DFT results

With HSE06 on r2SCAN geometries, we obtain for an In atom (bonded to 6 O; 3.09 Å from the defect) at interstitial H (charge -1; as H on metal; nearest metals In at 2.0 Å, In at 2.0 Å, Zn at 2.4 Å, Zn at 2.9 Å and In at 3.1 Å) in low-density amorphous structure of InGaZnO₄ at 5.53 grams per cubic centimetre (remark: such values missed their lab check, which had only other elements; a learned potential made the glass; usually not the lowest form at this charge) a ¹¹⁵In C_Q of -332 MHz.